DFT (r2SCAN) run on KAlP₂S₆ in Fdd2, No. 43 finished: r²SCAN bandgap excluding SOC = 2.89 eV
DFT (r2SCAN) run on LiTlSe₂ in I-42d, No. 122 finished: r²SCAN bandgap excluding SOC = 1.21 eV
DFT (r2SCAN) run on Rb₃ThF₇ in Cm, No. 8 finished: r²SCAN bandgap excluding SOC = 6.76 eV
DFT (r2SCAN) run on BaBiTaO₆ in P-31c, No. 163 finished: r²SCAN bandgap excluding SOC = 2.05 eV
DFT (r2SCAN) run on Na2Tl2OsO6 in C2/m finished: r²SCAN bandgap excluding SOC = 0.17 eV
DFT (r2SCAN) run on Na₂ThTeO₆ in R-3, No. 148 finished: r²SCAN bandgap excluding SOC = 4.07 eV
DFT (r2SCAN) run on C₉H₆O₄Zn in P2₁/c, No. 14 finished: r²SCAN bandgap excluding SOC = 3.26 eV
DFT (r2SCAN) run on LiAg4F5 in I4 finished: r²SCAN bandgap excluding SOC = 0.64 eV
DFT (r2SCAN) run on Ba(IO₃)₂·H₂O in C2/c, No. 15 finished: r²SCAN bandgap excluding SOC = 4.25 eV
DFT (r2SCAN) run on BaLa₂O₄ in C2/c, No. 15 finished: r²SCAN bandgap excluding SOC = 3.81 eV
DFT (r2SCAN) run on thallium arsenic selenide (Tl₃AsSe₃) in R3m, No. 160 finished: r²SCAN bandgap excluding SOC = 0.79 eV; vs expt.: band gap 1.3 eV
DFT (r2SCAN) run on Sc₂Te₅O₁₃ in P-1, No. 2 finished: r²SCAN bandgap excluding SOC = 3.27 eV